First-principles data

Q: What does SOGGA11 give for gallium on the silicon site (site 3 of 8) in 24R-SiC (12.5% Ga-doped) (remark: doubtful: the cells may be in different spin or electronic states, so their differences needn't come from the stated change)?
A: The calculated widest gap near the Fermi level is 0.408 eV.
When undoped SiC (24R, R3m) is measured, the band gap is 2.73 eV (indirect, exciton energy gap, free-exciton binding energy not added, low temperature, optical absorption and luminescence).

Task: estimate the HSE06 result for the (001) surface of InCrO3 (space group Pnma) (7.7 Å film) (remark: not the ground state).
Answer: electron affinity 3.97 eV

Task: estimate the r2SCAN result for K4FeOsRu2O12 (space group R3m).
Answer: volume 11.9 Å³/atom

Q: What does MS2 give for TeSO₄ (space group Ima2)?
A: The calculated band gap is 3.52 eV.

Task: estimate the PBEsol+SOC result for GdScGe (space group I4/mmm).
Answer: density of states within about 0.2 eV of the Fermi level 0.899 states/eV per atom, largest spin moment on one atom 6.945 μB and largest orbital moment on one atom, in size 0.035 μB

Q: What does HSE06 give for neutral nitrogen at an interstitial site in Ba₃CaIr₂O₉ (space group P3̄m1) (vs. pure elements, 30 atoms/cell) (remark: doubtful: it includes the strain energy of another functional's geometry)?
A: The formation energy is 2.64 eV.

Task: estimate the HSE06 result for a neutral Se vacancy (site 1 of 2) in CdZnSeTe (space group I212121) (32-atom cell).
Answer: calculated widest gap near the Fermi level 1.578 eV and calculated gap between filled and empty levels 1.578 eV

Task: estimate the MS1 result for LaAu₂GaSn (space group P4/nmm).
Answer: density of states within about 0.2 eV of the Fermi level 0.359 states/eV per atom

Task: estimate the revTPSS result for lithium on the magnesium site in NaMgSb (space group P4/nmm) (1 in every 8 substituted).
Answer: calculated widest gap near the Fermi level 1.134 eV and calculated gap between filled and empty levels 0.000 eV

Q: What does PBEsol give for MgBeSe₂ (space group Cm)?
A: The formation energy is -0.96 eV/atom.

Task: estimate the HSE06 result for neutral hydrogen at an interstitial site in V₆IrAl (space group Pm3̄) (vs. pure elements, 32 atoms/cell) (remark: doubtful: it includes the strain energy of another functional's geometry).
Answer: formation energy -0.28 eV

Task: estimate the optB88-vdW result for a neutral magnesium antisite on the calcium site in BaCaMgZn (space group F4̄3m) (32-atom simulation cell).
Answer: density of states within about 0.4 eV of the Fermi level 0.825 states/eV per atom

Task: estimate the PBEsol result for a (112̄0)-oriented MgCd₃SeTe₃ surface (space group P3m1) (d_slab = 6.8 Å).
Answer: electron affinity 3.71 eV

Task: estimate the PBEsol result for the neutral tellurium vacancy (site 2 of 2) in a sheet of Mo₅Se₈Te₂ (30-atom simulation cell).
Answer: calculated widest gap near the Fermi level 0.803 eV and calculated gap between filled and empty levels 0.803 eV

Q: What does r2SCAN give for a (1 0 0)-oriented HfTiN₂ surface (space group C2/m) (d_slab = 13.9 Å)?
A: The mean distance to the nearest neighbour is 2.093 Å, the distance between the film's outermost nuclei is 12.37 Å and the shortest distance between two atoms is 1.973 Å.

Q: What does r2SCAN+D3(BJ) give for Ti₂SnS₆ (space group P3̄1m)?
A: The density is 3.653 g/cm³, the mean distance to the nearest neighbour is 2.452 Å, the lattice constant a is 6.077 Å, the lattice constant c is 5.782 Å, the mean distance from Sn to its 6 nearest neighbours is 2.544 Å and the mean distance from Ti to its 6 nearest neighbours is 2.441 Å.

Q: What does HSEsol give for PtSbSe (space group Pmn2₁)?
A: The calculated band gap is 0.00 eV.

Q: What does r2SCAN give for a (0 0 1)-oriented YCoAl₂ surface (space group Cmcm) (d_slab = 7.0 Å)?
A: The mean distance to the nearest neighbour is 2.470 Å, the distance between the film's outermost nuclei is 5.908 Å and the shortest distance between two atoms is 2.352 Å.

Q: What does r2SCAN+D4 give for neutral fluorine at an interstitial site in BaLaNO (space group Pmc2₁) (32-atom simulation cell) (remark: doubtful)?
A: The net spin moment of the cell is 1 μB.

Task: estimate the CAM-B3LYP result for antimony on the selenium site (site 2 of 4) in AgBSe₂ (space group P1) (1 in every 16 substituted).
Answer: calculated widest gap near the Fermi level 3.645 eV, calculated gap between filled and empty levels 3.645 eV and net spin moment of the cell 1 μB

Task: estimate the HSE06 result for a (0 0 1)-oriented tetragonal KBH₄ surface (d_slab = 13.0 Å).
Answer: electron affinity 0.64 eV

Task: estimate the r2SCAN result for Cs₈LiNi₁₁S₁₆ (space group Amm2).
Answer: largest spin moment on one atom 0.280 μB

Q: What does HISS give for a (0 1 0)-oriented W₂Si surface (space group Fddd) (d_slab = 4.2 Å)?
A: The density of states within about 0.2 eV of the Fermi level is 0.347 states/eV per atom.

Q: What does HSE06 give for a (1 0 0)-oriented Hf₄VN₄ surface (space group I4/m) (d_slab = 10.3 Å) (remark: doubtful: it includes the strain energy of another functional's geometry)?
A: The surface energy is 2.05 J/m2.

Task: estimate the PBEsol result for As substituting for Sn in Ag2ZnSnS4 (space group I-42m) (1 in 4).
Answer: substitution energy 1.57 eV

Task: estimate the r2SCAN result for germanium on the arsenic site in Sc₅Co₂As (space group Fmmm) (1 in every 4 substituted).
Answer: lattice constant a 9.370 Å, lattice constant b 9.366 Å, lattice constant c 13.67 Å, mean distance from the doped site to its 8 nearest neighbours 2.889 Å and change in volume per atom 1.171 %

Task: estimate the SOGGA result for a (0 0 1)-oriented Ta₃Nb₈ surface (space group C2/m) (d_slab = 12.4 Å).
Answer: work function 3.80 eV

Task: estimate the r2SCAN result for a (0 0 1)-oriented TaCu surface (space group P4/nmm) (d_slab = 15.1 Å).
Answer: mean distance to the nearest neighbour 2.603 Å, distance between the film's outermost nuclei 12.78 Å and shortest distance between two atoms 2.481 Å

Q: What does r2SCAN give for ZrV4IrGa2 (space group I4/mmm)?
A: The density of states within about 0.4 eV of the Fermi level is 0.995 states/eV per atom and the energy of mixing from Zr5IrGa2 and V5IrGa2 in the I4/mmm structure is 106.6 meV/atom.

Q: What does HSE06 give for a (1 0 1)-oriented Ti₅Fe₄Ga surface (space group P4/mmm) (d_slab = 8.6 Å)?
A: The density of states within about 0.2 eV of the Fermi level is 0.369 states/eV per atom.

Q: What does HSE06 give for the (11-20) surface of NiAu2Sb6 (space group P-31m) (13.6 Å film)?
A: The density of states within about 0.2 eV of the Fermi level is 0.389 states/eV per atom.

Q: What does PBEsol give for a (110)-oriented slab of RuB₂ (thickness: approx. 7 Å)?
A: The density of states within about 0.2 eV of the Fermi level is 0.348 states/eV per atom.